DFT results

Within HSE06@PBE, a two-dimensional crystal of MoSTe in Cm, no. 8 (2 layers) is found to have a computed smallest direct gap of 1.411 eV.
Within PBE0@PBE, the (001) surface of ZnP2O6 in C2/c (4.7 Å film) is found to have a computed smallest direct gap of 5.410 eV.
Within HSE06, an ordered Sc<sub>0.5</sub>Al<sub>0.5</sub>N(10-10) slab in R-3m, no. 166 (3.5 Å film) is found to have a computed smallest direct gap of 2.807 eV.
A two-dimensional crystal of ordered In<sub>0.5</sub>Ga<sub>0.5</sub>S<sub>0.5</sub>Se<sub>0.5</sub> in Cm, no. 8 (2 layers) was studied in PBE0@PBE, where its computed smallest direct gap equals 2.830 eV.